1. ZnLi2Si in F-43m, (110)-oriented surface, t_film = 6.3 Å: DFT (PBEsol) surface energy 0.88 J m⁻²